Simulation summary

Crystal & Case & Functional & Remark & Energy of reaction with all species adsorbed separately [eV] \\
\hline
the reaction H2* → 2 H* on Mo(321) precovered with 13.5 H per nm² & 1.11 nm² cell & rev-vdW-DF2 & not checked against measurements & -0.64 \\
CCCH₂O* dissociation to CH₂CC* + O* at the (111) surface of copper & - & r²SCAN+rVV10//rev-vdW-DF2 & not checked against measurements & 0.05 \\
reaction Ru(chd)(CO)* → Ru(CO)* + chd* on Ru(10-15) & chd: 1,3-cyclohexadiene & RPBE//rev-vdW-DF2 & this method puts whole depositions too far uphill & -0.50 \\
CNH₂* decomposition to NH₂* and C* over Si/Ti-terminated TiSi₂(131) (C54 phase, a < b < c) & - & RPBE//rev-vdW-DF2 & not checked against measurements; the surface itself rearranges & -0.08 \\